DFT results

RuAsO4 in I4_1md; HSE06; ΔH_f: -1.0 eV/atom